| Compound | Symmetry | System | Theory | Result |
|---|---|---|---|---|
| GeHfO4 | Cmmm, #65 | -1.6% uniaxial strain parallel to [001] | vdW-DF-cx | calculated band gap Eg 1.5 eV |
| indium gallium phosphide (InGa7P8) | P3m1, #156 | +3% biaxial (0001) strain at constant perpendicular cell length | DFT (LDA) | mean nearest-neighbour distance 2.377 Å; minimum first-shell coordination distance d_min of P 2.355 Å; longest P–X distance (X = first-shell neighbor) 2.545 Å |